r²SCAN predicts that LiZrIrPb in F4̄3m has a density-of-states mass of conduction electrons of 3.8 m_e, an effective DOS Nc (T = 300 K) of 1.9e+20 cm^-3, a CB1–CB2 separation of 0.15 eV, an effective hole mass of 0.72 m_e, a density of states effective mass of holes of 3.1 m_e and a valence band effective density of states Nv at room temperature of 1.4e+20 cm^-3.